Simulation summary

- bare W(110), tetrakis(dimethylamido)zirconium adsorbed on a full inhibitor layer of (dimethylamino)trimethylsilane (bound by SiMe3(NMe2) → SiC5H14N* + ½ H2; 2.0 per nm²), less one molecule per cell,, 1.48 nm² cell: optB88-vdW//r2SCAN+rVV10 (remark: not checked against measurements) molecular adsorption energy (negative if bound) -1.88 eV
- hydroxylated (-111) surface of monoclinic ZrO2, with 4.5 bridging OH groups per nm², tetrakis(dimethylamido)hafnium adsorbed on a full inhibitor layer of ethanol (bound by EtOH + OH* → C2H5O* + H2O; 4.5 per nm²), supercell area of 1.33 nm²: r2SCAN+rVV10 (remark: not checked against measurements) molecular adsorption energy (negative if bound) -0.65 eV
- clean (110) facet of Mo, 1,2,4-triazole adsorbed, supercell area of 1.12 nm²: optB88-vdW//r2SCAN+rVV10 (remark: not checked against measurements) molecular adsorption energy (negative if bound) -2.04 eV
- bare Ru(0001), bis(cyclopentadienyl)ruthenium adsorbed on a full inhibitor layer of butylphosphonic acid (bound by BuPO3H2 → PC4H10O3* + ½ H2; 5.7 per nm²), less one molecule per cell,, 1.57 nm² cell: r2SCAN+rVV10 (remark: not checked against measurements; the reference layer relaxed to a lower form) molecular adsorption energy (negative if bound) -0.53 eV
- a-SiO2 (4.1 OH/nm²), bis(cyclopentadienyl)ruthenium adsorbed on a full inhibitor layer of bis(dimethylamino)dimethylsilane (bound by SiMe2(NMe2)2 + H* → SiC4H12N* + C2H7N; 2.1 per nm²), less one molecule per cell,, supercell area of 1.45 nm²: optB88-vdW//r2SCAN+rVV10 (remark: not checked against measurements; one patch of a glass that a learned potential made; the reference layer relaxed to a lower form; the slab has a lower form) molecular adsorption energy (negative if bound) -0.96 eV
- clean TiN(100), trimethylamine adsorbed, supercell area of 1.16 nm²: r2SCAN+rVV10 (remark: not checked against measurements) molecular adsorption energy (negative if bound) -1.12 eV
- a-HfO2 (6.7 OH/nm²), methoxo(methyl)bis(methylcyclopentadienyl)hafnium adsorbed on a full inhibitor layer of trimethoxy(propyl)silane (bound by Si(nPr)(OMe)3 + H* → SiC5H13O2* + CH4O; 2.5 per nm²), supercell area of 1.19 nm²: HSE06-D3(BJ)//r2SCAN+rVV10 (remark: not checked against measurements; one patch of a glass that a learned potential made) molecular adsorption energy (negative if bound) -0.84 eV
- amorphous WO3 with 4.1 OH per nm² (a model of tungsten's native oxide), carrying the product of O-H* + MoO2Cl2 → O-MoO2Cl* + HCl, H2 adsorbed, supercell area of 1.46 nm²: rev-vdW-DF2//r2SCAN+rVV10 (remark: not checked against measurements; one patch of a glass that a learned potential made; the precursor's own reaction is doubtful) molecular adsorption energy (negative if bound) -0.03 eV
- amorphous Si3N4 with 4.3 NH2 and 4.3 NH per nm², tetrakis(dimethylamido)hafnium adsorbed on a full inhibitor layer of methanesulfonic acid (bound by MeSO3H + NH2* → CH3SO3* + NH3; 3.4 per nm²), less one molecule per cell,, 1.16 nm² cell: ωB97M-V//r2SCAN+rVV10 (remark: not checked against measurements; one patch of a glass that a learned potential made; the slab has a lower form) molecular adsorption energy (negative if bound) -1.15 eV
- a-Ta2O5 (4.7 OH/nm²), MoO2Cl2 adsorbed on a full inhibitor layer of trimethoxy(propyl)silane (bound by Si(nPr)(OMe)3 + H* → SiC5H13O2* + CH4O; 1.6 per nm²), supercell area of 1.27 nm²: r2SCAN+rVV10 (remark: not checked against measurements; one patch of a glass that a learned potential made; the slab has a lower form) molecular adsorption energy (negative if bound) -0.98 eV
- a-Al2O3 (7.2 OH/nm²), tricarbonyl(cycloheptatriene)molybdenum adsorbed on a full inhibitor layer of bis(dimethylamino)dimethylsilane (bound by SiMe2(NMe2)2 + H* → SiC4H12N* + C2H7N; 1.8 per nm²), less one molecule per cell,, supercell area of 1.11 nm²: optB88-vdW//r2SCAN+rVV10 (remark: not checked against measurements; includes a rearrangement of the surface; one patch of a glass that a learned potential made; the slab has a lower form) molecular adsorption energy (negative if bound) -1.28 eV